Computed values

| Formula | Case | Theory | Remark | Result |
|---|---|---|---|---|
| clean (100)-oriented TiN surface | reaction Ru(EtCp)(NC4H4) → Ru(EtCp)* + NC4H4* (Ru(EtCp)(NC4H4) = (ethylcyclopentadienyl)(pyrrolyl)ruthenium), cell footprint 1.16 nm² | r2SCAN+rVV10 | not checked against measurements | adsorbed-product state energy with respect to the isolated reactants (with annealing of the surface) -2.56 eV |
| a-Si3N4 with an areal density of 4.3 per nm² for NH2 and 4.3 per nm² for NH | reaction C4H7O2* + H2O → nPrCOOH + OH* at a full inhibitor layer of butanoic acid (bound by nPrCOOH + NH2* → C4H7O2* + NH3; 4.3 per nm²), cell footprint 1.16 nm² | optB88-vdW//r2SCAN+rVV10 | r2SCAN+rVV10 missed its lab check on layers' densities and losses; its edge-sharing tetrahedra may be unusually reactive; one patch of a glass that a learned potential made; the slab has a lower form | reaction energy from the separated reactants to the adsorbed products -0.43 eV; overall reaction energy, separated reactants to separated products 0.34 eV; ΔE_des (gaseous product) 0.77 eV |